DFT results

With r2SCAN, we obtain for Y2SSe2 in Immm (-3% biaxial strain in the (100) plane) a volume of 26.6 Å³/atom.

With HSE06, we obtain for TaVNi₆ in Cmmm a volume of 11.4 Å³/atom.

Calculations on CuGe₄SSe₄ in R3m with PET-OMat-S (machine-learned potential) yield a compression modulus of 27 GPa.

With HISS, we obtain for K₄SiGeP₄ in I222 a computed minimum direct band gap of 2.554 eV.

With optB88-vdW, we obtain for CdSiN₂ in I4̄2d (under biaxial strain of +2.4% in the (001) plane) an E_strained − E_unstrained of 8.516 meV per atom and a direction-averaged in-plane stress σ_ip (positive for tension) of 4.581 GPa.

Calculations on BeHg₂Cd₂S₅ in Imm2 with HSE06 yield a computed band gap E_g of 1.44 eV.

With HSE06, we obtain for Hf₆NiGe₂ in P6̄2m (uniaxially strained by -1% along [0001]) a volume of 19.0 Å³/atom.

With r2SCAN, we obtain for NbRuP in F-43m a density of 7.580 g cm⁻³, a mean distance to the closest neighbouring atom of 2.520 angstrom, a lattice constant a of 5.820 angstrom and an average distance from the P site to its 4 nearest neighbors of 2.520 angstrom.

Calculations on Ba₂ReH₇ in Cm (under biaxial strain of +1.6% in the (001) plane) with GLLB-SC yield a computed minimum direct band gap of 3.312 eV.

Calculations on ordered Mg₀.₅Hg₀.₅Se in P4̄m2 with r2SCAN yield a highest zone-center phonon frequency of the computed cell of 284.5 cm^-1 and an alloy formation enthalpy from the F4̄3m parent compounds MgSe and HgSe of 12.31 meV per atom.

With HSE06, we obtain for wurtzite cadmium selenide (under biaxial strain of -1% in the (101̄0) plane) a computed minimum direct band gap of 1.539 eV, an E_strained − E_unstrained of 1.328 meV per atom and a direction-averaged in-plane stress σ_ip (positive for tension) of -0.720 GPa. When unstrained CdSe (P63mc) is measured, the band gap is 1.7 eV (300 K).

Calculations on Ta2GaB in P63/mmc with PBEsol yield an elastic stiffness c33 of 293.8 GPa, an elastic stiffness c44 of 150.4 GPa, a Poisson's ratio (Voigt–Reuss–Hill average) of 0.241, a polycrystalline longitudinal elastic wave velocity v_l of 5.255 km s⁻¹, a shear sound speed (polycrystalline) of 3.071 km s⁻¹ and a Debye temperature derived from elastic moduli of 414.5 K.